Simulation summary

Experiment gives IrAs2 (P21/c) an optical gap of 1.0 eV (300 K, direct, approximate). With HSEsol, we obtain for iridarsenite (IrAs2) a calculated band-gap energy of 1.5 eV.